DFT results

With MACE-MPA-0 (machine-learned potential), we obtain for NiAu2Fe in P4/mmm, no. 123 (remark: not the ground state) a lowest optical phonon frequency at Γ (imaginary shown as negative) of 78.44 cm-1.